Computed values

Ca2HgNP in P4/mmm
functional: TM
energy of formation: -0.6 eV/atom

Mg2AgGaTe4 in I-42m
functional: DFT-PBEsol
energy of formation: -0.5 eV/atom

ordered Ba0.5Ca0.5N6 in Pm
functional: DFT-PBEsol
remark: doubtful: two programs disagree under PBEsol
energy of formation: -0.2 eV/atom

HfMoSe2Te2 in P3m1
functional: rVV10
energy of formation: -0.5 eV/atom

SrCaAsI in R3m
functional: DFT-HSE06
energy of formation: -1.6 eV/atom

PbZn4S2Se3 in R3m
functional: MACE-MPA-0 (machine-learned potential)
energy of formation: -0.6 eV/atom

B2NP in P3m1
functional: DFT-HSE06
energy of formation: -0.3 eV/atom

Ti4C3 in I4/mmm
functional: DFT-PBEsol
energy of formation: -0.8 eV/atom